Computed values

Formula	Symmetry	Case	Functional	Result	measured
Sc3ZrO6	P2_1/m	-	DFT (r2SCAN)	atomic volume 11.1 Å^3/atom	-
Cu2ZnGe2	P3m1	-	DFT (r2SCAN)	atomic volume 16.5 Å^3/atom	-
Mn2Fe3Ge3	Cmcm	(010) surface	DFT (r2SCAN)	work function Φ 4.59 eV	-
Au2ZrTiO5	P-1	-	r2SCAN+U	formation energy per atom -2.35 eV/atom	-
MnCrVO6	Pc	-	r2SCAN+U	shear modulus μ 104 GPa; modulus of elasticity 267 GPa	-
ZrVP	P-62m	-	DFT (r2SCAN)	net spin moment 0.45 μB/atom	-
Zr4PtGa3	Imm2	-	DFT (r2SCAN)	formation energy per atom -0.80 eV/atom	-
ilmenite-type sodium bismuthate	-	-	DFT (r2SCAN)	density 6.51 g/cm^3; energy relative to competing phases -18 meV per atom; crystal binding energy relative to isolated atoms 3.63 eV/atom	density 6.5 g/cm³ (given as relative density)